| Crystal | Case | Functional | Remark | Result |
|---|---|---|---|---|
| amorphous Al2O3 with 7.2 OH per 100 Å² of surface | reaction MoCl5 → MoCl4* + Cl* at a full inhibitor layer of benzoic acid (bound by PhCOOH + OH* → C7H5O2* + H2O; 4.5 per nm²), less one molecule per cell,, surface cell area 1.11 nm² | HSE06-D3(BJ)//r²SCAN+rVV10 | not checked against measurements; from a constrained structure, not a true saddle; one patch of a glass that a learned potential made; the slab has a lower form | TS energy relative to separated reactants 0.43 eV; activation energy Ea referenced to the adsorbed state 1.32 eV; transition-state destabilization by the inhibitor (positive if raised), inhibited minus uninhibited surface at their respective best sites 2.39 eV |
| hydroxylated (0001) face of hexagonal La2O3 at an areal OH density of 10.0 nm⁻² | reaction HfCl4 → HfCl3* + Cl* at a full inhibitor layer of butanethiol (bound by BuSH + OH* → C4H9S* + H2O; 5.8 per nm²), less one molecule per cell,, surface cell area 1.20 nm² | HSE06-D3(BJ)//r²SCAN+rVV10 | not checked against measurements; other bonds change too; the inhibitors move aside, over an unknown barrier; the slab has a lower form; the surface has many forms, and lower ones may exist; the top may be a constrained point on the way into the layer | TS energy relative to separated reactants -0.44 eV; transition-state destabilization by the inhibitor (positive if raised), inhibited minus uninhibited surface at their respective best sites 3.11 eV |
| Cu (111), bare | reaction [C6H6N]* + AlHMe2 → Me* + [C6H6N]AlHMe (AlHMe2 = hydridodimethylaluminium) at a full inhibitor layer of aniline (bound by aniline → C6H6N* + ½ H2; 5.4 per nm²), surface cell area 1.48 nm² | r²SCAN+rVV10 | not checked against measurements; a lower path may exist; an inhibitor lifts off the surface, over an unknown barrier; includes a rearrangement of the surface; its electronic state is in doubt; the top may be a constrained point on the way into the layer | TS energy relative to separated reactants 2.99 eV |
| TiN(111) terminated by a full O overlayer where the next N plane would sit, with one H per three O | reaction Ru(PhEt)(Et-chd) → Ru(PhEt)* + Et-chd (with further changes of bonds; Ru(PhEt)(Et-chd) = (1-ethyl-1,4-cyclohexadiene)(ethylbenzene)ruthenium), surface cell area 0.93 nm² | rev-vdW-DF2//r²SCAN+rVV10 | r2SCAN+rVV10 missed its lab check on barriers; from a constrained structure, not a true saddle | TS energy relative to separated reactants 0.12 eV |
| Ru (0001), bare | reaction [C2H3O2]* + Ru(acac)2(CO)2 → [C2H3O2]Ru(acac)2(CO)* + CO (Ru(acac)2(CO)2 = bis(acetylacetonato)dicarbonylruthenium) at a full inhibitor layer of acetic acid (bound by AcOH → C2H3O2* + ½ H2; 7.6 per nm²), surface cell area 1.57 nm² | rev-vdW-DF2//r²SCAN+rVV10 | not checked against measurements; a higher saddle may lie on the way; from a constrained structure, not a true saddle | TS energy relative to separated reactants 2.45 eV; activation energy Ea referenced to the adsorbed state 2.88 eV |
| Co (0001), bare | reaction [C2H3O2]* + CoCp2 → C5H5* + [C2H3O2]Co(C5H5)* (CoCp2 = bis(cyclopentadienyl)cobalt) at a full inhibitor layer of acetic acid (bound by AcOH → C2H3O2* + ½ H2; 6.8 per nm²), less one molecule per cell,, surface cell area 1.47 nm² | rev-vdW-DF2//r²SCAN+rVV10 | not checked against measurements; an unconfirmed saddle | TS energy relative to separated reactants 1.08 eV |
| bare tetragonal W2N(001), β-Mo2N-type | reaction MoO2Cl2 → MoO2Cl* + Cl* at a full inhibitor layer of (dimethylamino)trimethylsilane (bound by SiMe3(NMe2) → SiC5H14N* + ½ H2; 2.0 per nm²), less one molecule per cell,, surface cell area 1.46 nm² | rev-vdW-DF2//r²SCAN+rVV10 | not checked against measurements; its electronic state is in doubt; the slab has a lower form | TS energy relative to separated reactants -4.38 eV; activation energy Ea referenced to the adsorbed state 0.77 eV; transition-state destabilization by the inhibitor (positive if raised), inhibited minus uninhibited surface at their respective best sites 1.21 eV; energy of the adsorbed products relative to the separated reactants -5.31 eV |
| amorphous Si3N4 with 4.3×10¹⁴ cm⁻² NH2 and 4.3×10¹⁴ cm⁻² NH | reaction N-H* + SiHCl3 → N-SiHCl2* + HCl, surface cell area 1.16 nm² | HSE06-D3(BJ)//r²SCAN+rVV10 | r2SCAN+rVV10 missed its lab check on barriers; a lower path may exist; an adduct forms first, over the path's highest saddle; its edge-sharing tetrahedra may be unusually reactive; one patch of a glass that a learned potential made; the slab has a lower form | transition-state energy (relative to the separated reactants, after an earlier step) -0.58 eV; transition-state energy of an earlier step on adsorption (relative to the separated reactants) -0.40 eV |
| disordered RuO2 layer on Ru(0001), with 3.8 OH per nm² (a model of ruthenium's native oxide) | reaction O-H* + Hf(NMe2)4 → O-Hf(NMe2)3* + HNMe2 (Hf(NMe2)4 = tetrakis(dimethylamido)hafnium) at a full inhibitor layer of pyridine (bound by pyridine → pyridine*; 1.9 per nm²), less one molecule per cell,, 1.57 nm² cell | rev-vdW-DF2//r²SCAN+rVV10 | not checked against measurements; from a constrained structure, not a true saddle; its electronic state is in doubt; one patch of a glass that a learned potential made | TS energy relative to separated reactants -2.43 eV; transition-state destabilization by the inhibitor (positive if raised), inhibited minus uninhibited surface at their respective best sites 0.37 eV |
| amorphous HfO2 with 6.7 OH per 100 Å² of surface | reaction MoOCl4 → MoOCl3* + Cl*, surface cell area 1.19 nm² | ωB97M-V//r²SCAN+rVV10 | r2SCAN+rVV10 missed its lab check on barriers; a lower path may exist; a proton moves first, over the path's highest saddle; one patch of a glass that a learned potential made; other bonds change too | transition-state energy (relative to the separated reactants, after a proton's move) -1.79 eV |
| clean (110)-oriented NiAl surface | reaction MoO2Cl2 → MoO2Cl* + Cl* at a full inhibitor layer of butanethiol (bound by BuSH → C4H9S* + ½ H2; 6.5 per nm²), surface cell area 0.92 nm² | rev-vdW-DF2//r²SCAN+rVV10 | not checked against measurements; an inhibitor lifts off the surface, over an unknown barrier; from a constrained structure, not a true saddle; includes a rearrangement of the surface; the inhibitors move aside, over an unknown barrier; the top may be a constrained point on the way into the layer | TS energy relative to separated reactants 0.69 eV; activation energy Ea referenced to the adsorbed state 1.24 eV; transition-state destabilization by the inhibitor (positive if raised), inhibited minus uninhibited surface at their respective best sites 2.87 eV |
| W (110), bare | reaction [C4H7O]* + Mo(cht)(CO)3 → [C4H7O]Mo(cht)(CO)2* + CO (Mo(cht)(CO)3 = tricarbonyl(cycloheptatriene)molybdenum) at a full inhibitor layer of butanal (bound by butanal → C4H7O* + ½ H2; 4.0 per nm²), less one molecule per cell,, surface cell area 1.48 nm² | optB88-vdW//r²SCAN+rVV10 | not checked against measurements; a spectator ligand has slipped on or left its metal; an unconfirmed saddle | TS energy relative to separated reactants -0.72 eV; activation energy Ea referenced to the adsorbed state 1.79 eV |